Calculated properties

Task: estimate the r2SCAN+rVV10 result for AgBe₂AlTe₄ (I4̄).
Answer: net magnetization 0.00 Bohr magnetons per atom

Task: estimate the r2SCAN result for KRh₂ZnP (P4/nmm).
Answer: net magnetization 0.00 Bohr magnetons per atom

Q: What does r2SCAN give for double perovskite Sr₂MnTeO₆ (P2₁/c)?
A: The net magnetization is 0.00 Bohr magnetons per atom.

Q: What does r2SCAN give for LiScMgPt (P4/nmm)?
A: The net magnetization is 0.00 Bohr magnetons per atom.

Q: What does r2SCAN give for Cs3RhTl4 (P4/mmm)?
A: The net magnetization is 0.00 Bohr magnetons per atom.

Task: estimate the r2SCAN+rVV10 result for KFe₄As₄ (Cmmm).
Answer: net magnetization 0.00 Bohr magnetons per atom

Task: estimate the r2SCAN+U result for LiZnNiF₆ (Pc) (remark: the magnetic order is undecided).
Answer: net magnetization 0.00 Bohr magnetons per atom

Task: estimate the r2SCAN result for Cs₄V₂O₇ (C2/m).
Answer: net magnetization 0.00 Bohr magnetons per atom

Task: estimate the r2SCAN+rVV10 result for AgIn₃As₂Te₂ (Pmc2₁).
Answer: net magnetization 0.00 Bohr magnetons per atom

Task: estimate the rev-vdW-DF2 result for YBi₃O₄S₂ (Cm).
Answer: net magnetization 0.00 Bohr magnetons per atom

Task: estimate the r2SCAN+rVV10 result for LiOsWO₆ (P2₁/c).
Answer: net magnetization 0.00 Bohr magnetons per atom

Q: What does HSEsol give for Rb₂HgF₄ (I4/mmm)?
A: The net magnetization is 0.00 Bohr magnetons per atom.

Task: estimate the HSE06 result for Ba₄Lu₂Hf₄O₁₅ (P2₁).
Answer: net magnetization 0.00 Bohr magnetons per atom

Q: What does r2SCAN give for Na₄HgIn₂Ga (P4̄m2)?
A: The net magnetization is 0.00 Bohr magnetons per atom.

Task: estimate the r2SCAN0 result for NaLi(BF4)2 (P-4n2).
Answer: net magnetization 0.00 Bohr magnetons per atom

Task: estimate the r2SCANh result for Li₇N₂Cl (R3̄m).
Answer: net magnetization 0.00 Bohr magnetons per atom

Task: estimate the r2SCAN+D4 result for (N₂H₄)(Se₆Br₄) (P1̄).
Answer: net magnetization 0.00 Bohr magnetons per atom

Q: What does r2SCAN give for Fe₂MnSb (Cmcm)?
A: The net magnetization is 0.00 Bohr magnetons per atom.

Q: What does r2SCAN+rVV10 give for Rb2GeCl6 (Fm-3m)?
A: The net magnetization is 0.00 Bohr magnetons per atom.

Q: What does r2SCAN+U give for Sr₂MgMnO₅ (Amm2)?
A: The net magnetization is 0.00 Bohr magnetons per atom.

Q: What does HSE06 give for KVMoF6 (F-43m)?
A: The net magnetization is 0.00 Bohr magnetons per atom.

Q: What does r2SCAN give for YCu₇O₁₂ (Im3̄)?
A: The net magnetization is 0.00 Bohr magnetons per atom.

Q: What does r2SCAN give for K2Be3Se4 (Ibam)?
A: The net magnetization is 0.00 Bohr magnetons per atom.

Q: What does r2SCAN give for Th₄Pa₃Re₃ (P6₃mc)?
A: The net magnetization is 0.00 Bohr magnetons per atom.

Task: estimate the r2SCAN result for Ga₈O₁₁ (C2/m).
Answer: net magnetization 0.00 Bohr magnetons per atom

Q: What does r2SCAN give for Li₂CdSiSe₂S₂ (Pmn2₁)?
A: The net magnetization is 0.00 Bohr magnetons per atom.

Q: What does r2SCAN+rVV10 give for ZrNS (P3̄m1)?
A: The net magnetization is 0.00 Bohr magnetons per atom.

Q: What does r2SCAN+rVV10 give for KYTe₂ (R3̄m)?
A: The net magnetization is 0.00 Bohr magnetons per atom.

Task: estimate the PBE result for CaB2O2F4 (Fdd2).
Answer: net magnetization 0.00 Bohr magnetons per atom

Task: estimate the r2SCAN+rVV10 result for K2PdAs2 (Cmcm).
Answer: net magnetization 0.00 Bohr magnetons per atom

Q: What does r2SCAN give for YRhIr₂B₂ (Cmmm)?
A: The net magnetization is 0.00 Bohr magnetons per atom.

Q: What does r2SCAN+U give for Cr3Ge5O16 (Imm2) (remark: the magnetic order is undecided)?
A: The net magnetization is 0.25 Bohr magnetons per atom.